Computed values

* Si$_{3}$H$_{8}$* → SiH$_{3}$SiH$_{2}$SiH$_{2}$* + H* on Si-terminated C54-TiSi$_{2}$(111) with preadsorbed CH$_{3}$CH(CH$_{3}$)O at 4.4 nm⁻², simulation cell of 1.36 nm² in the surface plane: harmonic transition-state theory on optB88-vdW//rev-vdW-DF2 (remark: the same calculation in rev-vdW-DF2 missed its lab check on clean surfaces' barriers; the surface itself rearranges; the layer rearranges into a higher form than its reference, and a lower one may exist; the layer has a lower arrangement that the search missed; the saddle has no imaginary mode on a rigid slab; counts from the reactant's rearranged layer; the top may be too high, as its layer is in a higher form than the reactant's; the search may have missed a lower arrangement of the layer; the barrier may be too low, as DFT didn't follow the whole path) log₁₀(k_−1/s⁻¹), reverse step, per site with θ = 1 for each reacting adsorbate, T = 300 °C -4.2
* H_i defect in amorphous In-Sn-Zn oxide, cation ratio In:Sn:Zn = 1:1:1, mean of the samples: HSE06 hybrid DFT (remark: a learned potential made the glass; the activation energy is too high, to judge by measurements on In-Ga-Zn oxides) macroscopic migration barrier, highest saddle on the easiest long-range path minus deepest-site energy, q = +1 1.42 eV
* aluminium nitride (AlN), complex formed by the N vacancy and Li substituting for Al (VN–LiAl), charge 0, spin 1/2, about Cs symmetry, nucleus: Li with 3 N at 1.94 to 1.96 Å, part of the defect, 3.42 Å from the atom with the most spin: HSE06 hybrid DFT a$_{iso}$(⁷Li) 0.03 MHz, lithium-7 axial hyperfine parameter (A∥ − a$_{iso}$)/2 1.54 MHz, nuclear quadrupole coupling constant of lithium-7 -0.41 MHz, η$_{Q}$ 0.11, atomic spin population (Voronoi partitioning) 0.076 electrons, p-orbital spin population in the atom's PAW sphere 0.002 electrons
* boron monoarsenide (BAs) [No. 216], (111)[11$\bar{2}$] shear with a fixed superimposed hydrostatic pressure of 4 GPa, other stresses relaxed to their hydrostatic values, stress and strain in excess of the hydrostatic preload: r2SCAN meta-GGA length of the most stretched B–As bond at 38.5% shear strain 2.169 Å, length of the most stretched B–As bond at 42% shear strain 2.187 Å, length of the most stretched B–As bond at 45.5% shear strain 2.205 Å, length of the most stretched B–As bond at 49% shear strain 2.226 Å, length of the most stretched B–As bond at 52.5% shear strain 2.249 Å, length of the most stretched B–As bond at 56% shear strain 2.278 Å
* magnesium monoxide (MgO), complex formed by H in an interstitial position and Na substituting for Mg ($\mathrm{H_{i}}$–$\mathrm{Na_{Mg}}$), charge -1, spin 1/2, about C3v symmetry, nucleus: Na with 1 H at 1.84 Å and 6 O at 2.18 to 2.30 Å, part of the defect, 1.84 Å from the atom with the most spin: DD-PBE0 on HSE06 geometries (remark: this charge is never the stable one; the isotropic part lacks core polarization) ²³Na isotropic hyperfine coupling constant 2.69 MHz, axial component (A∥ − A$_{iso}$)/2 of the sodium-23 hyperfine tensor 4.84 MHz
* copper dialuminide (CuAl$_{2}$) [No. 140], Y substituting for Al (YAl), rich limits from the elemental reference phases or the onset of spontaneous vacancy formation, neglecting secondary compound phases: r2SCAN meta-GGA (remark: not checked against measurements) dissolution energy of Y from bulk Y (Cu-rich) -0.87 eV, dissolution energy of Y from bulk Y (Al-rich) -0.63 eV
* α-aluminum(III) oxide [No. 167], complex formed by Y substituting for Al and Ga substituting for Al (YAl–GaAl), charge +1, spin 1/2, about C1 symmetry, nucleus: O with 2 Al at 1.86 to 1.94 Å, 1 Ga at 1.94 Å and 1 Y at 2.13 Å, 2.32 Å from the atom with the most spin: PBEsol on HSE06 geometries ¹⁷O Fermi contact term -21.5 MHz, ¹⁷O anisotropic hfi parameter (A∥ − a)/2 -24.5 MHz, ¹⁷O C$_{Q}$ 2.13 MHz, atomic spin population (Voronoi partitioning) 0.149 electrons
* yttrium in place of an tantalum atom in amorphous TaC, unweighted average over sites: r2SCAN meta-GGA (remark: not checked against measurements; a learned potential made the glass; some hops end in hardly any well; sites were chosen for an easy hop of the host's atom) ΔE‡ for the hop into a neighboring Ta vacancy 0.49 eV
* non-centrosymmetric orthorhombic HfO$_{2}$ (Pca2_1) with a cation-site La fraction of 12.5%, a compensating O-site vacancy fraction of 3.12% and the dopants filling neighbouring cation sheets one at a time perpendicular to the a direction, σ = 0, Hf$_{28}$La$_{4}$O$_{62}$ supercell: r2SCAN+rVV10 (remark: not checked against measurements) orientationally averaged ε$_{∞}$ 4.66
* Ge(111), with one H on each top Ge atom, ordered monolayer of the alkyne C6H10 (Ge-H* + R-C≡CH → Ge-CH=CHR*, R = butyl): BEEF-vdW on rev-vdW-DF2 geometries (remark: this kind of calculation missed its lab check) most favorable packing density by energy per molecule (3.61 or 4.81) 4.81 molecules/nm²
* a free-standing (101) film of 6 cation layers cut from tetragonal (P42/nmc) Hf0.5Zr0.5O2, indexed on a 3.6 × 3.6 × 5.2 Å cell, Hf and Zr in alternate planes, bare, doped with 1 Ta for Hf and 1 N for O per 45 Å² cell, dopants in the middle layers: r2SCAN+rVV10 (remark: not checked against measurements; the doped film is only metastable) minimum Ta–N distance 1.91 Å, average change in host bond vectors far from the dopant sites 0.10 Å
* In-Ga-Zn oxide (amorphous, 10:1:1 metal atomic ratio), O atom (bonded to 4 In; 3.08 Å from the defect) at interstitial H (charge -1; as H on metal; nearest metals In at 1.8 Å, In at 2.6 Å, In at 2.9 Å, In at 3.0 Å and In at 3.1 Å): HSE06 on r2SCAN geometries (remark: such values missed their lab check; a learned potential made the glass; the structure isn't a minimum in HSE06; usually not the lowest form at this charge) oxygen-17 quadrupolar coupling C_Q -2.84 MHz
* α-cristobalite SiO2(101) with 4.9 single silanols per nm², band of the bend of OH bonded to Si (mixed with the Si-O stretch of OH bonded to Si; motion of the slab's own bonds; 3 modes per cell) at the reacting site before the step O-H* + Hf(OMe)4 → O-Hf(OMe)3* + MeOH, 1.6 nm² cell: r2SCAN+rVV10 (remark: such values missed their lab check in r2SCAN+rVV10) ν̃_harm of the band's lowest-wavenumber component 978 cm⁻¹, upper end of the band's harmonic frequency range 983 cm⁻¹
* rutile germanium(IV) oxide, La substituting for Ge (LaGe): HSE06 hybrid DFT nearest-neighbour La–O distance, charge state 0 2.16 Å, magnitude of the La displacement from its lattice site for defect charge 0 0.45 Å, nearest-neighbour La–O distance, charge state -1 2.16 Å, magnitude of the La displacement from its lattice site for defect charge -1 0.37 Å
* ZnO:V (P63mc, [V] = 2.6×10²¹ cm⁻³, 6.25% of Zn sites), without spin-orbit coupling, periodic arrangement of neutral dopant atoms, undoped bulk r2SCAN cell dimensions: LAK on r2SCAN geometries (remark: not checked against measurements; the mass is rough, as the band is strongly mixed) ratio of doped to pristine band group velocity at the Fermi level, with supercell folding corrected for 0.88
* β-Si$_{3}$N$_{4}$(0001) with a mixed termination of 6.0 NH$_{2}$ nm⁻² and 6.0 NH nm⁻², etch step (*N)2(*NH)Si(SH) + HF(g) + H2O(g) → (*N)2SiF(SH) + *NH2 + H2O(g) (HF breaking the Si-N back bond (to *NH), with H2O as the proton's relay), periodic slab with a lateral area of 1.50 nm²: HSE06-D3(BJ)//r2SCAN+rVV10 calculated E$_{gap}$ (thin slab, incl. surface states, before reaction) 4.36 eV, E$_{HOMO}$ (slab, before reaction, vs. vacuum) -5.16 eV, pre-reaction lowest unoccupied energy level of the slab with respect to vacuum -0.80 eV
* clean GaAs(110) (ε$_{∥}$ = +3.0%), neutral Sb atom on As's site, 1.44 nm² slab cell: r2SCAN+rVV10 Bader partial charge on antimony in the outermost atomic layer -0.28 e, Sb Bader charge, second atomic layer -0.41 e, net Bader charge on the Sb atom in the third atomic layer -0.42 e, QTAIM charge of the Sb atom in the fourth atomic layer -0.40 e, Bader charge of the Sb atom in the sixth atomic layer -0.41 e
* Ta [Im-3m], randomly placed Ti atoms on Ta sites, 25.0 per 100 lattice sites, atoms at rest, averaged over directions: LDA + Kubo-Greenwood on PBEsol geometries (remark: spin-orbit coupling, which is left out, would probably raise it) residual resistivity ρ$_{0}$ 13.2 μΩ·cm, concentration-normalised residual resistivity of the defects 0.53 μΩ cm per % of sites
* a-In-Zn-O (cation ratio In:Zn = 1:3), O atom (bonded to 2 In and 2 Zn; 3.45 Å from the defect) at interstitial H (charge -1; as a hydroxyl; nearest metals Zn at 2.4 Å, Zn at 2.9 Å, In at 2.9 Å, Zn at 2.9 Å and In at 3.0 Å): HSE06 on r2SCAN geometries (remark: such values missed their lab check; a learned potential made the glass; it may ionize in a larger cell; metals trap two of the electrons, and in HSE06 such forms are almost never as stable as charge +1; includes a lasting rearrangement of the glass) oxygen-17 quadrupolar coupling C_Q -2.71 MHz
* the gas-phase addition RuO4 + GeH4 → RuO2(GeH3O)(OH): transition-state theory with Eckart tunneling on PBE0-D3(BJ)//ωB97X-D3(BJ) (remark: not checked against measurements; may be far slower at low pressure) decadic logarithm of the reaction rate constant in cm³ per molecule per second at 100 °C in the high-pressure limit -14.8, decadic logarithm of the reaction rate constant in cm³ per molecule per second at 200 °C in the high-pressure limit -14.3, decadic logarithm of the reaction rate constant in cm³ per molecule per second at 300 °C in the high-pressure limit -13.9, decadic logarithm of the reaction rate constant in cm³ per molecule per second at 400 °C in the high-pressure limit -13.5
* Th diffusion along the coincidence interface of Ir(111) with TiN(001), lattices matched 16:11 by surface cells, in-plane rotation 4.3°, TiN lattice strained to fit by 3.6% and 0.3%: GGA-PBEsol (remark: the same calculation in r2SCAN missed its lab check; an idealized interface) energy change on segregation from the lowest-energy site in bulk Ir (negative if energetically favourable) -1.99 eV
* the reaction AlCpI2* → AlCpI* + I* on Al-terminated NiAl(100): harmonic transition-state theory on RPBE//rev-vdW-DF2 log10 of the reactive sticking coefficient at 300 °C 0.0
* hafnium silicate model compound Si(OH)$_{3}$-OHf(OH)$_{3}$ undergoing H$_{3}$PO$_{4}$-facilitated Si–O hydrolysis in water, 3 additional explicit H₂O, etchant at 1 mol L⁻¹, associative reaction path: PBE0-D3(BJ)/SMD//B3LYP-D4 (remark: this method missed its lab check; in ωB97M-V/SMD it lies below a neighboring minimum, so is no barrier from that side; includes the metal's uptake of water; the metal may hold too few waters; forms with a further bridge, which can be much lower, were left out) ΔG$_{TS1}$ vs. isolated reactants (Si–O bond making plus 2 H transfers, T = 25 °C) 5.6 kJ/mol, Gibbs energy of the Si–O cleavage transition state (TS2) at 25 °C measured from the reactants at infinite separation 11.0 kJ/mol
* HCO on the (110) surface of molybdenum precovered with 12.5 CO species per nm², simulation cell of 1.12 nm² in the surface plane: rev-vdW-DF2 (remark: this method missed its lab check on clean surfaces) E$_{form}$ (ref. CH$_{4}$(g), H$_{2}$O(g), H$_{2}$(g)) 1.50 eV, E$_{ads}$ − E$_{ads}$(clean surface), positive if weaker 1.31 eV